First-principles data

We ran r2SCAN on BaMnB2O5 in P2_1/c, No. 14 and found that its shear modulus is 34 GPa and its Young's modulus is 89 GPa.
We ran r2SCAN on Er4SiTe3 in Cmmm, No. 65 and found that its shear modulus is 41 GPa and its Young's modulus is 102 GPa.
We ran r²SCAN+rVV10 on Sc2RhGa in Fm-3m, No. 225 and found that its shear modulus is 44 GPa and its Young's modulus is 117 GPa.
We ran r2SCAN on Ba2IrO4 in I4/mmm, No. 139 and found that its shear modulus is 55 GPa and its Young's modulus is 144 GPa.
When YTa3N6 in Pnma, No. 62 is calculated with LDA, the shear modulus is 119 GPa and the Young's modulus is 304 GPa.
When Mg2ZrTl in P4/mmm is calculated with r2SCAN, the shear modulus is 46 GPa and the Young's modulus is 113 GPa.
When Ca5In2As6 in Pbam, No. 55 is calculated with r2SCAN, the shear modulus is 33 GPa and the Young's modulus is 81 GPa.
When Cs2HgPdBr6 in I4/mmm is calculated with r²SCAN+rVV10, the shear modulus is 10 GPa and the Young's modulus is 26 GPa.
When La(CN2)Cl in P2_1/m, No. 11 is calculated with r²SCAN+rVV10, the shear modulus is 41 GPa and the Young's modulus is 106 GPa.
We ran r2SCAN on SrY15Au16 in Fm-3m, No. 225 and found that its shear modulus is 32 GPa and its Young's modulus is 87 GPa.
We ran r2SCAN on CaPd5Ge2 in Immm, No. 71 and found that its shear modulus is 44 GPa and its Young's modulus is 117 GPa.
We ran r²SCAN+rVV10 on AuBr3 in P2_1/c, No. 14 and found that its shear modulus is 6 GPa and its Young's modulus is 16 GPa.